compound, symmetry, theory, remark, result
Dy₂Co₇B₃, P6/mmm, r²SCAN, -, ρλ product along the least favorable axis 31.7 ×10⁻¹⁶ Ω m²; degree of spin polarization of the current 21 %
KTl₂NdBr₆, R3, HSE, 4f levels left out, calculated band-gap energy (incl. SOC) 4.41 eV; calculated minimum vertical band gap in the presence of SOC 4.53 eV
Rb₄HgF₇, C2/m, r2SCAN shifted to the HSE06 gap, -, absorption coefficient at 589 nm from direct transitions 15 per μm
EuPd₃S₄, Pm3̄n, r2SCAN+U, -, T_Curie 31 K; TMF 40 K; asymptotic Curie temperature 40 K; width of the magnon spectrum 5.2 meV; magnon stiffness constant D 17 meV Å²; A_exch 0.31 pJ/m